Calculated properties

Formula  Symmetry  Functional  Result
HgAsO3  P-31m  DFT-r2SCAN  mean Hg Bader volume 29.4 Å^3; mean As Bader volume 5.9 Å^3; mean O Bader volume 13.0 Å^3
PdCaF6  R-3  DFT-r2SCAN  mean Ca Bader volume 12.1 Å^3; mean Pd Bader volume 10.3 Å^3; mean F Bader volume 15.2 Å^3
Zr6ZnN3  P2_1/m  DFT-r2SCAN  mean Zn Bader volume 24.4 Å^3; mean Zr Bader volume 16.4 Å^3; mean N Bader volume 12.4 Å^3
Cs2CrS4  Pnma  r²SCAN+rVV10  mean Cs Bader volume 36.1 Å^3; mean Cr Bader volume 9.6 Å^3; mean S Bader volume 33.3 Å^3
Pd3FeBi2O8  P-1  r²SCAN+U  mean Bi Bader volume 17.9 Å^3; mean Fe Bader volume 7.5 Å^3; mean Pd Bader volume 14.1 Å^3; mean O Bader volume 11.4 Å^3
NbAgRb2S4  Fddd  r²SCAN+rVV10  mean Rb Bader volume 28.7 Å^3; mean Ag Bader volume 22.1 Å^3; mean Nb Bader volume 13.9 Å^3; mean S Bader volume 34.5 Å^3
TbIrSi3  I4mm  DFT-r2SCAN  mean Tb Bader volume 16.3 Å^3; mean Ir Bader volume 26.2 Å^3; mean Si Bader volume 14.3 Å^3
IrHfY  Pnma  DFT-r2SCAN  mean Y Bader volume 16.0 Å^3; mean Hf Bader volume 16.2 Å^3; mean Ir Bader volume 33.9 Å^3
InAu6Cu  P4/mmm  DFT-r2SCAN  mean Cu Bader volume 11.7 Å^3; mean Au Bader volume 18.6 Å^3; mean In Bader volume 15.2 Å^3
KBi(IO3)3(OH)  P-1  DFT-r2SCAN  mean K Bader volume 18.7 Å^3; mean Bi Bader volume 18.2 Å^3; mean H Bader volume 2.6 Å^3; mean I Bader volume 16.7 Å^3; mean O Bader volume 16.0 Å^3
Sn12CaSr3  P4/mmm  DFT-r2SCAN  mean Sr Bader volume 18.8 Å^3; mean Ca Bader volume 14.6 Å^3; mean Sn Bader volume 31.4 Å^3
Ca3Pt8As  R3m  DFT-r2SCAN  mean Ca Bader volume 12.8 Å^3; mean Pt Bader volume 21.0 Å^3; mean As Bader volume 19.9 Å^3
Zn9Sc2Y  R-3m  DFT-r2SCAN  mean Y Bader volume 16.5 Å^3; mean Sc Bader volume 12.4 Å^3; mean Zn Bader volume 17.5 Å^3
RhCoHf2  P4/mmm  DFT-r2SCAN  mean Hf Bader volume 13.8 Å^3; mean Co Bader volume 17.3 Å^3; mean Rh Bader volume 21.9 Å^3
RhScSr2O5  Cmc2_1  DFT-r2SCAN  mean Sr Bader volume 15.8 Å^3; mean Sc Bader volume 8.8 Å^3; mean Rh Bader volume 13.4 Å^3; mean O Bader volume 13.4 Å^3
HfCr2Sr3O9  C2  r²SCAN+U  mean Sr Bader volume 15.6 Å^3; mean Cr Bader volume 6.7 Å^3; mean Hf Bader volume 9.4 Å^3; mean O Bader volume 12.3 Å^3
Al2CaGeO6  R-3  DFT-r2SCAN  mean Ca Bader volume 13.1 Å^3; mean Al Bader volume 3.2 Å^3; mean Ge Bader volume 6.1 Å^3; mean O Bader volume 14.8 Å^3
AgCaSi  Imm2  DFT-r2SCAN  mean Ca Bader volume 13.6 Å^3; mean Ag Bader volume 24.3 Å^3; mean Si Bader volume 23.7 Å^3
Pu2Na2O7  C2/m  r²SCAN+U  mean Na Bader volume 8.9 Å^3; mean Pu Bader volume 14.3 Å^3; mean O Bader volume 15.8 Å^3
Co12Pr2P7  P-6  DFT-r2SCAN  mean Pr Bader volume 16.7 Å^3; mean Co Bader volume 10.5 Å^3; mean P Bader volume 14.2 Å^3
γ0-ZnLi2SiO4  -  DFT-r2SCAN  mean Li Bader volume 3.0 Å^3; mean Zn Bader volume 10.6 Å^3; mean Si Bader volume 2.8 Å^3; mean O Bader volume 15.9 Å^3
Zn3Rh4Sc  R-3m  DFT-r2SCAN  mean Sc Bader volume 9.2 Å^3; mean Rh Bader volume 17.4 Å^3; mean Zn Bader volume 11.1 Å^3
Sc8AsP3Te3  R-3m  DFT-r2SCAN  mean Sc Bader volume 13.5 Å^3; mean As Bader volume 29.8 Å^3; mean P Bader volume 30.2 Å^3; mean Te Bader volume 37.8 Å^3
C30H22  P-1  r²SCAN+rVV10  mean C Bader volume 11.1 Å^3; mean H Bader volume 6.8 Å^3
ScNiCuSi2  I-4m2  DFT-r2SCAN  mean Sc Bader volume 11.1 Å^3; mean Ni Bader volume 13.8 Å^3; mean Cu Bader volume 13.2 Å^3; mean Si Bader volume 16.1 Å^3
AlCu2La2  P4/mbm  DFT-r2SCAN  mean La Bader volume 23.5 Å^3; mean Cu Bader volume 21.0 Å^3; mean Al Bader volume 27.0 Å^3
Al7Pt4Ca3  C2/m  DFT-r2SCAN  mean Ca Bader volume 12.9 Å^3; mean Pt Bader volume 36.0 Å^3; mean Al Bader volume 10.8 Å^3
RuPaPH  P4/nmm  DFT-r2SCAN  mean Pa Bader volume 18.6 Å^3; mean Ru Bader volume 14.8 Å^3; mean P Bader volume 15.9 Å^3; mean H Bader volume 5.6 Å^3
Co2Zr3  C2/m  DFT-r2SCAN  mean Zr Bader volume 17.0 Å^3; mean Co Bader volume 19.3 Å^3
CuAl2Se4  P-42m  DFT-r2SCAN  mean Cu Bader volume 15.0 Å^3; mean Al Bader volume 6.3 Å^3; mean Se Bader volume 34.0 Å^3
Na2PtF6  P42/mnm  DFT-r2SCAN  mean Na Bader volume 8.2 Å^3; mean Pt Bader volume 12.4 Å^3; mean F Bader volume 16.0 Å^3
P2-CoNaO2  P6_3/mmc  r²SCAN+U  mean Na Bader volume 7.5 Å^3; mean Co Bader volume 7.4 Å^3; mean O Bader volume 11.3 Å^3